First-principles data

When Cu2CdSiTeSe3 (Cm) is calculated with AMSET without the carriers' screening of phonons (r2SCAN's bands fitted to HSE06's, with spin-orbit coupling), the mobility of electrons at 600 K by AMSET is 232 cm²/(V s), the peak power factor with electrons at 600 K by AMSET is 7.0 μW/(cm K²), the Seebeck coefficient with 10¹⁹ electrons per cm³ at 600 K by AMSET is -163 μV/K, the peak figure of merit with electrons at 600 K for an assumed lattice is 0.33, the mobility of electrons at 600 K by AMSET along the second-best axis is 234 cm²/(V s) and the rate at which polar phonons scatter electrons in the pure crystal at 600 K is 43.4 per ps.

When BiCu7O12 (#204) is calculated with r2SCAN+U, the largest atomic moment is 0.86 μB and the magnetisation is 0.00 T.